Within MACE-MPA-0 (machine-learned potential), Ti2NiCd5 in I4/mmm is found to have a shear modulus (Hill average) of 29.05 GPa, a Young's modulus (Hill average) of 78.01 GPa, an elastic constant C11 of 101.3 GPa, an elastic constant C12 of 76.95 GPa, an elastic constant C13 of 70.42 GPa and an elastic constant C33 of 106.1 GPa.
Within MACE-MPA-0 (machine-learned potential), UNi2Si2 in P4/nmm (remark: not the ground state) is found to have a shear modulus (Hill average) of 61.84 GPa, a Young's modulus (Hill average) of 161.7 GPa, an elastic constant C11 of 222.8 GPa, an elastic constant C12 of 79.92 GPa, an elastic constant C13 of 116.1 GPa and an elastic constant C33 of 186.9 GPa.
Sr3SnS in Pm-3m was studied in PBEsol, where its shear modulus (Hill average) equals 24.35 GPa, its Young's modulus (Hill average) equals 59.32 GPa, its elastic constant C11 equals 90.87 GPa, its elastic constant C12 equals 7.13 GPa, its elastic constant C44 equals 16.67 GPa and its Poisson's ratio (Hill average) equals 0.218.
Within MACE-MPA-0 (machine-learned potential), Co4Rh2WMo in Amm2, orthorhombic is found to have a shear modulus (Hill average) of 133.3 GPa, a Young's modulus (Hill average) of 342.8 GPa, a Poisson's ratio (Hill average) of 0.286, a longitudinal speed of sound in a polycrystal of 6.136 km/s, a transverse speed of sound in a polycrystal of 3.357 km/s and an elastic Debye temperature of 478.2 K.
Hf2CS MAX phase in P63/mmc was studied in PET-MAD-S 1.6 (machine-learned potential), where its shear modulus (Hill average) equals 127.6 GPa, its Young's modulus (Hill average) equals 304.6 GPa, its elastic constant C11 equals 323.8 GPa, its elastic constant C12 equals 79.90 GPa, its elastic constant C13 equals 90.13 GPa and its elastic constant C33 equals 321.8 GPa.
Within SevenNet-l3i5 (machine-learned potential), InCu3SrTe4 in Ama2, orthorhombic is found to have a shear modulus (Hill average) of 12.98 GPa, a Young's modulus (Hill average) of 34.87 GPa, a Poisson's ratio (Hill average) of 0.344, a longitudinal speed of sound in a polycrystal of 3.036 km/s, a transverse speed of sound in a polycrystal of 1.482 km/s and an elastic Debye temperature of 162.8 K.
Within r2SCAN, PbTeWO6 in P3, trigonal is found to have a shear modulus (Hill average) of 28.92 GPa, a Young's modulus (Hill average) of 72.70 GPa, an elastic constant C11 of 138.2 GPa, an elastic constant C12 of 59.41 GPa and an elastic constant C13 of 21.70 GPa.
Within PET-OMat-S (machine-learned potential), CrTi3HfC5 in R3m, rhombohedral is found to have a shear modulus (Hill average) of 156.9 GPa, a Young's modulus (Hill average) of 388.5 GPa, an elastic constant C11 of 452.9 GPa, an elastic constant C12 of 142.6 GPa, an elastic constant C13 of 149.5 GPa and an elastic constant C33 of 434.9 GPa.
Pb3AsClBr2 in P4/mmm, tetragonal was studied in PET-OMat-S (machine-learned potential), where its shear modulus (Hill average) equals 13.05 GPa, its Young's modulus (Hill average) equals 34.64 GPa, its elastic constant C11 equals 70.15 GPa, its elastic constant C12 equals 17.04 GPa, its elastic constant C13 equals 13.57 GPa and its elastic constant C33 equals 72.26 GPa.
Within PET-MAD-S 1.6 (machine-learned potential), CaCN2 in P63/mmc, hexagonal is found to have a shear modulus (Hill average) of 24.91 GPa, a Young's modulus (Hill average) of 66.52 GPa, an elastic constant C11 of 91.99 GPa, an elastic constant C12 of 33.02 GPa, an elastic constant C13 of 50.94 GPa and an elastic constant C33 of 203.5 GPa.
Within MACE-MPA-0 (machine-learned potential), Mn6CrTa5 in Immm, orthorhombic is found to have a shear modulus (Hill average) of 107.6 GPa, a Young's modulus (Hill average) of 281.9 GPa, a Poisson's ratio (Hill average) of 0.310, a longitudinal speed of sound in a polycrystal of 5.531 km/s, a transverse speed of sound in a polycrystal of 2.902 km/s and an elastic Debye temperature of 401.6 K.
NbSbO5 in P4/nmm, tetragonal was studied in PET-MAD-S 1.6 (machine-learned potential), where its shear modulus (Hill average) equals 44.99 GPa, its Young's modulus (Hill average) equals 117.5 GPa, its elastic constant C11 equals 188.8 GPa, its elastic constant C12 equals 92.01 GPa, its elastic constant C13 equals 60.36 GPa and its elastic constant C33 equals 130.9 GPa.
Within PET-MAD-S 1.6 (machine-learned potential), InGeSb in Cm, monoclinic is found to have a shear modulus (Hill average) of 18.13 GPa, a Young's modulus (Hill average) of 48.42 GPa, a highest zone-centre vibration of the computed cell of 160.2 cm⁻¹, a Poisson's ratio (Hill average) of 0.335, a longitudinal speed of sound in a polycrystal of 3.269 km/s and a transverse speed of sound in a polycrystal of 1.628 km/s.
Au4W in I4/m, tetragonal was studied in PET-OMat-S (machine-learned potential), where its shear modulus (Hill average) equals 17.53 GPa, its Young's modulus (Hill average) equals 50.76 GPa, its elastic constant C11 equals 187.8 GPa, its elastic constant C12 equals 143.9 GPa, its elastic constant C13 equals 158.7 GPa and its elastic constant C33 equals 163.4 GPa.
C2H5F6N2Bi in P21/c, monoclinic was studied in PET-MAD-S 1.6+D3(BJ) (machine-learned potential), where its shear modulus (Hill average) equals 9.21 GPa, its Young's modulus (Hill average) equals 23.02 GPa and its Poisson's ratio (Hill average) equals 0.249.
Within PET-OMat-S (machine-learned potential), OsMoKO6 in P312, trigonal is found to have a shear modulus (Hill average) of 22.12 GPa, a Young's modulus (Hill average) of 57.59 GPa, an elastic constant C11 of 144.0 GPa, an elastic constant C12 of 81.39 GPa, an elastic constant C13 of 12.56 GPa and an elastic constant C33 of 43.83 GPa.
Within PBEsol, SnZnAg2STe3 in Cm, monoclinic is found to have a shear modulus (Hill average) of 15.25 GPa, a Young's modulus (Hill average) of 41.54 GPa, a Poisson's ratio (Hill average) of 0.362, a longitudinal speed of sound in a polycrystal of 3.460 km/s, a transverse speed of sound in a polycrystal of 1.608 km/s and an elastic Debye temperature of 176.1 K.
wurtzite CdO (Cmc21 symmetry before relaxation) was studied in PBEsol, where its shear modulus (Hill average) equals 16.03 GPa, its Young's modulus (Hill average) equals 45.70 GPa, its elastic constant C11 equals 136.4 GPa, its elastic constant C12 equals 104.8 GPa, its elastic constant C13 equals 90.93 GPa and its elastic constant C33 equals 103.2 GPa.
NbZrHf2O8 in P-42m, tetragonal was studied in MACE-MPA-0 (machine-learned potential), where its shear modulus (Hill average) equals 37.63 GPa, its Young's modulus (Hill average) equals 106.9 GPa, its elastic constant C11 equals 408.8 GPa, its elastic constant C12 equals 159.4 GPa, its elastic constant C13 equals 143.7 GPa and its elastic constant C33 equals 321.1 GPa.
Within MEAM (force field), Co6Mn in C2/m, monoclinic is found to have a shear modulus (Hill average) of 78.62 GPa, a Young's modulus (Hill average) of 207.4 GPa, a Poisson's ratio (Hill average) of 0.319, a longitudinal speed of sound in a polycrystal of 5.829 km/s, a transverse speed of sound in a polycrystal of 3.006 km/s and an elastic Debye temperature of 448.7 K.
Within SevenNet-l3i5 (machine-learned potential), Rb2Sn2AsBi in P3m1 (on the lattice of Rb2Sn2SbBi) is found to have a shear modulus (Hill average) of 5.43 GPa, a Young's modulus (Hill average) of 13.62 GPa, an elastic constant C11 of 15.41 GPa, an elastic constant C12 of 4.36 GPa, an elastic constant C13 of 6.08 GPa and an elastic constant C33 of 20.76 GPa.
Hg3ZnSe2Te2 in R3m was studied in PBEsol, where its shear modulus (Hill average) equals 15.80 GPa, its Young's modulus (Hill average) equals 42.72 GPa, its elastic constant C11 equals 73.08 GPa, its elastic constant C12 equals 36.89 GPa, its elastic constant C13 equals 33.15 GPa and its elastic constant C33 equals 80.47 GPa.
Within SevenNet-l3i5 (machine-learned potential), Al3Ir8Mg4Si in Pm-3m, cubic is found to have a shear modulus (Hill average) of 62.71 GPa, a Young's modulus (Hill average) of 168.9 GPa, an elastic constant C11 of 234.6 GPa, an elastic constant C12 of 157.6 GPa, an elastic constant C44 of 86.94 GPa and a Poisson's ratio (Hill average) of 0.346.
C5H8BrIN2OSe in P-1 was studied in SevenNet-l3i5+D3(BJ) (machine-learned potential), where its shear modulus (Hill average) equals 5.01 GPa, its Young's modulus (Hill average) equals 13.37 GPa and its Poisson's ratio (Hill average) equals 0.335.
Within PET-OMat-S (machine-learned potential), Hg4SSe3 in P3m1, trigonal (keeping the Cd4SSe3 lattice) is found to have a shear modulus (Hill average) of 13.66 GPa, a Young's modulus (Hill average) of 37.61 GPa, an elastic constant C11 of 68.98 GPa, an elastic constant C12 of 44.07 GPa, an elastic constant C13 of 37.72 GPa and an elastic constant C33 of 80.98 GPa.
GeSeO in P31, trigonal was studied in PET-MAD-S 1.6 (machine-learned potential), where its shear modulus (Hill average) equals 20.29 GPa, its Young's modulus (Hill average) equals 51.08 GPa, its elastic constant C11 equals 51.36 GPa, its elastic constant C12 equals 22.69 GPa, its elastic constant C13 equals 24.15 GPa and its elastic constant C33 equals 80.01 GPa.
InGaAl8As4Bi6 in Pm, monoclinic was studied in PET-MAD-S 1.6 (machine-learned potential), where its shear modulus (Hill average) equals 26.85 GPa, its Young's modulus (Hill average) equals 68.41 GPa, its Poisson's ratio (Hill average) equals 0.274, its longitudinal speed of sound in a polycrystal equals 3.916 km/s, its transverse speed of sound in a polycrystal equals 2.186 km/s and its elastic Debye temperature equals 236.2 K.
Within PET-MAD-S 1.6+D3(BJ) (machine-learned potential), GaSeS in P-1, triclinic is found to have a shear modulus (Hill average) of 15.87 GPa, a Young's modulus (Hill average) of 41.11 GPa and a Poisson's ratio (Hill average) of 0.295.
Sc2AuAl3 in P3m1 was studied in PET-MAD-S 1.6 (machine-learned potential), where its shear modulus (Hill average) equals 53.40 GPa, its Young's modulus (Hill average) equals 131.2 GPa, its elastic constant C11 equals 188.8 GPa, its elastic constant C12 equals 64.33 GPa, its elastic constant C13 equals 52.50 GPa and its elastic constant C33 equals 79.62 GPa.
Within PBEsol, In4NSb3 in I-42m, tetragonal is found to have a shear modulus (Hill average) of 21.20 GPa, a Young's modulus (Hill average) of 56.41 GPa, an elastic constant C11 of 76.24 GPa, an elastic constant C12 of 45.77 GPa, an elastic constant C13 of 45.84 GPa and an elastic constant C33 of 71.79 GPa.
PtFeHfSi2 in I-4m2, tetragonal was studied in PET-OMat-S (machine-learned potential), where its shear modulus (Hill average) equals 82.94 GPa, its Young's modulus (Hill average) equals 216.7 GPa, its elastic constant C11 equals 257.8 GPa, its elastic constant C12 equals 156.9 GPa, its elastic constant C13 equals 130.4 GPa and its elastic constant C33 equals 329.2 GPa.
Within MACE-MPA-0+D3(BJ) (machine-learned potential), C4Br6 in C2/m, monoclinic (remark: doubtful: it relaxed to a cell whose proportions differ from the given one's by over 8%) is found to have a shear modulus (Hill average) of 2.82 GPa, a Young's modulus (Hill average) of 7.38 GPa and a Poisson's ratio (Hill average) of 0.308.